DFT results

With r²SCAN+rVV10, we obtain for Ga2SbSe (P4/mmm) a bulk modulus of 70 GPa.

Calculations on Sc3InN2 (P63/mmc, No. 194) with r²SCAN+rVV10 yield a bulk modulus of 133 GPa.

Calculations on Ho3GaTe2 (Immm, No. 71) with r²SCAN+rVV10 yield an energy of formation of -1.31 eV per atom.

Calculations on the (110) surface of chalcopyrite MgSnSb2 with r²SCAN+rVV10 yield a surface energy of 0.61 J/m².

Calculations on Ba2MgGe2O7 (P-421m, No. 113) with r²SCAN+rVV10 yield an energy of formation of -2.65 eV per atom.

Calculations on a neutral tellurium vacancy in AgGe3Te4 (Pm, No. 6) with r2SCAN meta-GGA yield a change of the net moment by a vacancy of 0.00 μB.

With an optimally tuned hybrid (PBE-based), we obtain for Bi6MoO12 (R-3) a tuned share of exact exchange at short range of 18.3 % and a spread of the Wannier function that it's tuned on of 1.61 Å².

Calculations on the (01-15) surface of MoCr7 (R-3m, No. 166) (non-spin-polarized) with r2SCAN meta-GGA yield a surface energy of 3.63 J/m².

Calculations on BaNpO4 (Pbcm, No. 57) with r2SCAN meta-GGA yield a bulk modulus of 101 GPa.

With r2SCAN meta-GGA, we obtain for the (11-22) surface of Pd6S (P-31c, No. 163) a surface energy of 1.20 J/m².

With r2SCAN meta-GGA, we obtain for LiRhAl2 (Fm-3m, No. 225) a shear modulus of 66 GPa and a Young's modulus of 169 GPa.

With r²SCAN+rVV10, we obtain for LiNbO3-type ZnSnO3 (R3c) an electrons' distance to the next band at their edge of 4.49 eV, a holes' least distance to the next band, among the states near their edge of 0.00 eV, a hole mass in the lightest direction of 2.71 mₑ, a hole mass in the heaviest direction of 6.30 mₑ, a distance from the holes' edge to the other spin's of 0.00 eV and a holes' distance to the next band at their edge of 0.00 eV.

Calculations on the (201) surface of B20 CrGe (P213) with DFT (PBEsol) yield a surface energy of 1.81 J/m².

With r2SCAN meta-GGA, we obtain for a neutral sulfur vacancy in Ni2GaS3 (Pnma, No. 62) a change of the net moment by a vacancy of 0.03 μB.

With r2SCAN meta-GGA, we obtain for CsLiTeO4 (I-4, No. 82) an energy of formation of -1.56 eV per atom.

With r²SCAN+rVV10, we obtain for La2ZnBi4 (P-4m2) a volume of 30.4 Å³ per atom.